First-principles data

| crystal | case | method | remark | intrinsic-atomic-orbital (IAO) charge of Hf (ground state) [e] |
|---|---|---|---|---|
| amorphous SiO2 with an orthorhombic Hf0.5Zr0.5O2(100) overlayer | Hf atom (bonded to 5 O at 1.97 to 2.24 Å and 1 N at 2.16 Å; bonded to the added N; 1.5 Å into the orthorhombic Hf0.5Zr0.5O2 from the interface) at an O vacancy with added N (charge +3; spin moment 2 μB; 0.1 Å into the orthorhombic Hf0.5Zr0.5O2 from the interface) in a stack | DFT-HSE06 | one small model of the interface; the alloy is an ordered stand-in; includes a wider rearrangement of the stack; atoms move off their sites | 1.50 |